Computed values

crystal & symmetry & system & method & result \\
\hline
CoPt6Fe5 & Cmmm & - & EAM (force field) & volume per atom 13 Å3/atom \\
LaFeIrSi$_2$ & F222, orthorhombic & F222 order & GGA-PBEsol & volume per atom 17 Å3/atom \\
HfZr$_2$PtS$_8$ & P2/m, monoclinic & - & SCAN & calculated band gap 1.3 eV \\
AlB$_4$N$_5$ & I$\bar{4}$, tetragonal & -3% uniaxial strain along [001] & TASK & average electron effective mass 0.43 m_0 \\
MgRh5P & P4/mmm & - & SevenNet-l3i5 (machine-learned potential) & frequency of the lowest Γ-point optical mode (negative values denote imaginary frequencies) 81.88 cm^-1 \\
Ba$_2$ZrTaO$_6$ & Fm$\bar{3}$m, cubic & - & HSE & volume per atom 14 Å3/atom \\
wurtz-kesterite Ag$_2$FeSiS$_4$ & - & spins 90° spiral & GGA-PBEsol & density of states within about 0.4 eV of the Fermi energy 0.330 states/eV per atom; highest spin moment of any atom 3.094 Bohr magnetons; ΔE vs. the FM-start solution -11.94 meV per Fe atom \\
RbNaIrF$_6$ & P312, trigonal & - & GGA-PBEsol & G$_H$ 8.71 GPa; modulus of elasticity (Hill average) 23.11 GPa; C$_{11}$ 35.95 GPa; C$_{12}$ 20.07 GPa; C$_{13}$ 16.18 GPa; C$_{33}$ 26.53 GPa \\